DFT results

[r2SCAN meta-GGA] amorphous gallium-zinc oxide (1:1 Ga:Zn), H atom (neighbours Ga at 1.57 Å (which has 3 O), Ga at 2.02 Å (4 O); nearest O at 2.21 and 2.50 Å) at an O vacancy holding one H (charge -1; as H on metal; the missing O was bonded to 3 Ga; nearest metals Ga at 1.8 Å, Ga at 1.9 Å, Ga at 2.3 Å, Zn at 3.1 Å and Zn at 3.2 Å) (remark: such values missed their lab check, which had only other elements; a learned potential made the glass; metals trap two of the electrons, and in HSE06 such forms are almost never as stable as charge +1): quadrupole coupling C_Q of ²H = 0.090 MHz, field-gradient asymmetry η = 0.12
[rev-vdW-DF2] the reaction Ta(NH3)* → Ta(NH2)* + H* on N-terminated ε-TaN(10-11) (remark: this method puts whole depositions too far uphill): reaction energy (each species adsorbed separately) = -1.44 eV
[HSE06 on r2SCAN+rVV10 geometries] antipolar orthorhombic (Pbca) ZrO2 with La on 3.12% of the cation sites, Y on 3.12% of the cation sites and compensating vacancies on 1.56% of the O sites, stress-free, one quasi-random Zr30LaYO63 cell (remark: not checked against measurements): energy relative to the polar Pca21 phase = -6.6 meV per formula unit
[r2SCAN+rVV10] Ru(0001) (clean surface), surface Ru atom (bonded to 9 Ru, and to F of the adsorbate; level with the adsorbate-free surface's top heavy atom; one of 8 alike) beside reacted NF3 (split into N (on Ru) and 3 × F (on Ru)), surface coverage 0.99 nm⁻² (remark: other products may be lower): shortest bond length Ru-Ru = 2.56 Å, longest bond length Ru-Ru = 2.77 Å, bond length Ru-F (to the adsorbate) = 2.25 Å
[HSE06 ΔSCF on r2SCAN geometries] IGZO in P2/m, pair made of interstitial H and a Zn-site vacancy, Ga and Zn ordered in rows, charge -1, atom: O with 2 Ga at 1.85 Å and 1 Zn at 2.17 Å, 2.0 Å from the defect (remark: such values missed their lab check): core-level O 1s binding-energy shift (relative to the same site in the perfect crystal) = -1.03 eV, core-level O 1s binding-energy shift (relative to the mean over O's sites in the perfect crystal) = -0.76 eV
[r2SCAN+rVV10//rev-vdW-DF2] reaction MoO* → Mo* + O* on Mo(110) precovered with 10.7 O per nm², slab cell with a surface area of 1.12 nm² (remark: the same calculation in rev-vdW-DF2 missed its lab check on clean surfaces' barriers; the layer has a lower arrangement that the search missed; the saddle has no imaginary mode on a rigid slab; the layer rearranges into a higher form than its reference, and a lower one may exist): energy of the transition state less that on the clean surface, both relative to the gas = 1.85 eV
[ωB97M-V//r2SCAN+rVV10] m-ZrO2(-111) fluorinated to 18.0 F per nm², reaction Zr(PMe3)* + 4 F* → Zr vacancy + ZrF4(PMe3)(g) at a top Zr atom (originally bonded to already come out onto the surface, 6.4 Å from its site, and has 6 F), restructured surface, 1.33 nm² supercell (remark: not checked against measurements; a state may be metastable; the surface has many rebuilt forms, and lower ones may exist; the surface is metastable, as it has a lower form): desorption energy of the etch product = 2.97 eV
[HSE06 on r2SCAN geometries] BP in F-43m, perfect screw dislocation, Burgers vector 1/2⟨110⟩, line along ⟨110⟩, core structure: glide set, reconstructed with a double period, dipole array with cores 16 Å apart (remark: the same calculation in r2SCAN missed its lab check; the lowest core is split in two, so its energy depends on the cell): core energy above that of the lowest structure in r2SCAN = 0.108 eV/Å
[rev-vdW-DF2//r2SCAN+rVV10] clean Si(001)-2×1, reaction SiH3Cl(g) → SiH2Cl* + H* (dissociative adsorption; SiH2Cl goes to the Ge atom and H to the Si atom) at neighbouring atoms of two dimers in one row (bare Si and bare Ge), 2.36 nm² cell (remark: r2SCAN+rVV10 missed its lab check on barriers; a state with two lone dangling bonds may have a lower, spin-polarized form): activation barrier (from the adsorbed state) = 0.50 eV, transition-state energy (relative to the separated reactants) = 0.03 eV, reverse barrier = 1.42 eV, overall barrier (largest rise from any state to a later one) = 0.50 eV
[r2SCAN+rVV10] vdW heterobilayer (top layer PtS2, bottom layer GaS, parallel alignment, AbbA BcA stacking), stacking sequence read from the bottom up, capital letters denote anions, lattice-matched by strain (remark: not checked against measurements): valence band maximum relative to the vacuum above (at 0.23 of the way from Γ to K) = -6.325 eV, share of the valence band maximum on layer 1 from the bottom = 47 %, share of the valence band maximum on layer 2 from the bottom = 53 %, conduction band minimum relative to the vacuum above (at 0.46 of the way from Γ to M) = -4.648 eV, share of the conduction band minimum on layer 1 from the bottom = 3 %, share of the conduction band minimum on layer 2 from the bottom = 97 %
[r2SCAN + Boltzmann transport with a constant mean free path] La3Pd4Zn4 in Immm, relaxed using the r2SCAN functional, a the shortest axis and c the longest (remark: this method missed its lab check; the bands' parts of the mean Hall coefficient nearly cancel, so unequal scattering could change even its sign): apparent carrier density from the size of the mean Hall coefficient at 295 K = 4.14 ×10²² cm⁻³, Hall mobility at 295 K per nm of mean free path = 0.851 cm²/(V s)
[harmonic transition-state theory on RPBE//rev-vdW-DF2] the reaction NH2* → NH* + H* on Ni(111): log10 of the forward rate constant in s⁻¹ (200 °C) = 5.7, log10 of the forward rate constant in s⁻¹ (300 °C) = 7.0, log10 of the forward rate constant in s⁻¹ (400 °C) = 8.0, log10 of the backward rate constant in s⁻¹ (300 °C, per site at unit coverages) = 4.3
[harmonic transition-state theory on rev-vdW-DF2] reaction tmeda* → CH3N(CH2)CH2CH2N(CH3)CH3* + H* on Al/Co-terminated CoAl(110), tmeda: tetramethylethylenediamine (remark: this method missed its lab check on barriers): log10 of the forward rate constant in s⁻¹ (200 °C) = 7.5, log10 of the forward rate constant in s⁻¹ (300 °C) = 8.4, log10 of the forward rate constant in s⁻¹ (400 °C) = 9.1, log10 of the backward rate constant in s⁻¹ (300 °C, per site at unit coverages) = 2.1, log10 of the reaction probability per collision from the gas (300 °C) = 0.0
[HSE06 on r2SCAN geometries] amorphous In-Ga-Zn-O (In:Ga:Zn = 1:1:2), O atom (neighbours Zn at 1.90 Å (which has 3 O), Zn at 1.98 Å (4 O), Zn at 2.00 Å (4 O), In at 2.24 Å (6 O); 2.55 Å from the defect) at an O vacancy (charge +2; the missing O was bonded to 2 In and 2 Zn; nearest metals Zn at 2.1 Å, In at 2.1 Å, In at 2.5 Å, Zn at 2.7 Å and Zn at 3.3 Å) (remark: such values missed their lab check; a learned potential made the glass; the sign means little, as η is near 1): quadrupole coupling C_Q of ¹⁷O = -1.66 MHz, field-gradient asymmetry η = 0.94
[harmonic transition-state theory on r2SCAN+rVV10//rev-vdW-DF2] dissociation of Ta(CH3CH(CH2)CH3)I4* into Ta(CH3C(CH2)CH3)I4* and H* on Al-terminated Al3Ta(110) (remark: the same calculation in rev-vdW-DF2 missed its lab check on barriers): log10 of the forward rate constant in s⁻¹ (200 °C) = 1.9, log10 of the forward rate constant in s⁻¹ (300 °C) = 3.9, log10 of the forward rate constant in s⁻¹ (400 °C) = 5.3, log10 of the backward rate constant in s⁻¹ (300 °C, per site at unit coverages) = 8.3
[r2SCAN with semicore states] amorphous In-Ga-Zn-O (In:Ga:Zn = 2:2:1), Ga atom (bonded to 4 O at 1.82 to 1.89 Å) (the higher in coupling of 2 such), pristine, quenched model 1 (remark: such values missed their lab check; a learned potential made the glass): quadrupole coupling C_Q of ⁷¹Ga = 10.1 MHz
[PBE0-D3(BJ)//ωB97X-D3(BJ)] gas-phase ion-pair formation e⁻ + TiCpMe → TiCp⁺ + CH3⁻ + e⁻ (remark: not checked against measurements): thermochemical threshold energy at 0 K = 8.48 eV
[DD-PBE0] O-site vacancy in 1:2 In:Ga amorphous oxide (cation atomic ratio), Fermi level at the conduction band edge, relative to ½O2 (remark: a learned potential made the glass; not checked against measurements; some of its traps are shallow in r2SCAN, and may ionise in a larger cell): standard deviation over sites of the formation energy (charge 0) = 0.40 eV
[ωB97X-D3(BJ)] gaseous RuH(PF3)⁺, triplet, cation of: hydrido(trifluorophosphine)ruthenium: Hirshfeld charge on the Ru atom = 0.69 e, Hirshfeld charge on the H atom = 0.00 e, Hirshfeld charge on the trifluorophosphine ligand = 0.31 e, Hirshfeld spin population on the Ru atom = 1.97, Hirshfeld spin population on the H atom = 0.01, Hirshfeld spin population on the trifluorophosphine ligand = 0.02
[HSE06 on r2SCAN geometries] amorphous indium-zinc oxide (1:3 In:Zn), Zn atom (neighbours O at 1.98, 2.04, 2.09 and 2.35 Å; nearest metal Zn at 2.76 Å; 1.94 Å from the defect) at an O vacancy (charge +1; the missing O was bonded to 1 In and 3 Zn; nearest metals Zn at 1.9 Å, Zn at 1.9 Å, Zn at 2.5 Å, In at 2.6 Å and In at 3.3 Å) (remark: a learned potential made the glass; it may ionize in a larger cell; this form is never the stable one in HSE06): net s spin on the atom (in its PAW sphere) = 0.048 electrons, net p spin on the atom (in its PAW sphere) = 0.032 electrons, net d spin on the atom (in its PAW sphere) = 0.003 electrons
[r2SCAN + T-matrix and Boltzmann transport] zinc-blende GaAs in F-43m, Si on As's site, charge -1, no free-carrier scattering, 1e20 defects/cm³ (remark: this method missed its lab check on dopants that give free carriers; the defect's scattering is probably a little low): mean phonon-defect scattering rate from the force-constant change alone (0.5 THz) = 0.00086 ns⁻¹, mean phonon-defect scattering rate from the force-constant change alone (1 THz) = 0.020 ns⁻¹, mean phonon-defect scattering rate from the force-constant change alone (1.5 THz) = 0.27 ns⁻¹, mean phonon-defect scattering rate from the force-constant change alone (2 THz) = 4.0 ns⁻¹, mean phonon-defect scattering rate from the force-constant change alone (3 THz) = 3.9 ns⁻¹, mean phonon-defect scattering rate from the force-constant change alone (4 THz) = 0.33 ns⁻¹
[B2GP-PLYP-D3(BJ)//ωB97X-D3(BJ)] dissociative (e,2e) ionization of gas-phase Ta(SH)5 to SH⁺ and neutral Ta(SH)4 (remark: not checked against measurements): thermochemical threshold energy at 0 K = 12.98 eV
[r2SCAN meta-GGA] amorphous Ga-Zn oxide (Ga:Zn = 5:1), Ga atom (neighbours O at 1.88, 1.92, 1.92, 1.99 and 2.00 Å; nearest metal Ga at 2.72 Å; 3.74 Å from the defect) at an O vacancy (charge +1; the missing O was bonded to 2 Ga and 1 Zn; nearest metals Ga at 1.9 Å, Ga at 2.0 Å, Zn at 2.5 Å, Ga at 3.0 Å and Ga at 3.2 Å) (remark: a learned potential made the glass; this form is never the stable one in HSE06): net s spin on the atom (in its PAW sphere) = 0.002 electrons, net p spin on the atom (in its PAW sphere) = 0.001 electrons, net d spin on the atom (in its PAW sphere) = 0.000 electrons
[PBE0-D3(BJ)//ωB97X-D3(BJ)] gaseous CoMe(CO)3⁺, doublet, cation of: tricarbonyl(methyl)cobalt: electronic energy of the quartet relative to the doublet = 0.49 eV